According to PBEsol on rescaled r²SCAN geometries, cleavage through a sheet of interstitial Fe in the (10-10) plane of AlN in P63mc (wurtzite structure, 1.62 Fe per nm² or 1 per 4 primitive cells of the plane, neutral cell, cut between atomic planes 1.79 Å apart, with Al and N outermost on both sides) (remark: not checked against measurements) has a change in unrelaxed cleavage energy per Fe atom with respect to the pristine crystal of -2.36 eV, a σ_max of the rigid traction–separation curve (estimated at the r²SCAN peak position) of 35.9 GPa and a relative change in peak traction compared with the pure crystal, estimated at the r2SCAN peak opening of -14.7 %.